Crystal & Space group & Functional & Average volume per atom [Å3/atom] \\
\hline
Sr$_2$Cu & Fm$\bar{3}$m & MACE-MPA-0 (machine-learned potential) & 36.6 \\